First-principles data

G₀W₀@r2SCAN run on Zn2Au [Pnma], start: r²SCAN finished: lifetime of electrons at 2 eV by G0W0 = 21.9 fs, inelastic mean free path of electrons at 2 eV by G0W0 = 20.0 nm, lifetime of holes at 2 eV by G0W0 = 12.7 fs, inelastic mean free path of holes at 2 eV by G0W0 = 12.8 nm, inelastic mean free path of electrons at 5 eV by G0W0 = 4.3 nm
DFT-r2SCAN run on IrCo5(0001) surface [P-62m] finished: surface energy = 2.20 J/m2
DFT-r2SCAN run on Sc3CO2 [Immm] finished: volume = 11.6 Å³/atom
DFT-HSE06 run on InGe3Te [R-3m], carriers: both finished: least vertical distance from the electrons' band to the next, near its edge, in HSE06, up to 5 eV = 0.33 eV, hole mass in HSE06, in the lightest direction = 0.09 mₑ, hole mass in HSE06, in the heaviest direction = 0.94 mₑ, assured density-of-states mass of the holes in HSE06 = 0.51 mₑ, complexity factor of the holes in HSE06 = 3.3, assured complexity factor of the holes in HSE06 = 3.3
r2SCAN+U run on Ba2TiO4 [P21/c] finished: bulk modulus = 70 GPa
r2SCAN+rVV10 run on Be2GeS4 [I-42m] finished: volume = 17.4 Å³/atom
phonons alone in r2SCAN, at 300 K run on Zr2SiSe [P63/mmc], spin-orbit: if heavy finished: phonon-limited resistivity at 300 K in r2SCAN, with any correction for spin-orbit coupling = 28.47 μΩ cm, mean free path of electrons at 300 K in r2SCAN, with any correction for spin-orbit coupling = 11.0 nm
r2SCAN+rVV10 run on CuAsTe(001) surface [C2/c] finished: surface energy = 0.47 J/m2
DFT-r2SCAN run on CaIr2P2 [I4/mmm] finished: shear modulus = 82 GPa, Young's modulus = 211 GPa
DFT-r2SCAN run on GaAgTeS [Pna21] finished: bulk modulus = 54 GPa
r2SCAN+rVV10 run on Ag2Mg5Cd3I18 [P1], (-111) surface finished: surface energy = 0.23 J/m2
DFT-r2SCAN run on ordered K0.5Na4.5InO4 [Pnma] finished: Fröhlich coupling α of the electrons = 2.17, binding of the electrons' large polaron = 108.2 meV, mass of the electrons' large polaron = 0.572 mₑ, Fröhlich coupling α of the holes = 11.83, mean energy of the longitudinal polar phonons = 48 meV, electronic permittivity behind the polarons = 3.01
G₀W₀@r2SCAN run on NbTlO2F2 [Pc], start: r²SCAN finished: least direct gap by G0W0 from r2SCAN = 4.70 eV, excess of the least direct gap over the band gap by G0W0 from r2SCAN = 0.00 eV
DFT-r2SCAN run on AlGe2 [Pmma] finished: spin polarisation of the current, negative for the minority spin = 0.00 %, lowest plasma frequency of any direction = 1.50 eV, highest plasma frequency of any direction = 4.85 eV, resistivity times mean free path = 29.3 10⁻¹⁶ Ω m², resistivity times mean free path, along the best axis = 20.8 10⁻¹⁶ Ω m², resistivity times mean free path, along the worst axis = 156.9 10⁻¹⁶ Ω m²
DFT-HSE06 run on CuAsSe [Pnma] finished: calculated least direct gap = 0.25 eV, calculated band gap with spin-orbit coupling = 0.09 eV, density = 5.53 g/cm³, energy above competing phases = -41 meV/atom; vs lab value: CuAsSe (Pbcn): density 5.5 g/cm³ (single crystal, measured density)
r2SCAN+rVV10 run on Po3Se4 [C2/c] finished: volume = 28.9 Å³/atom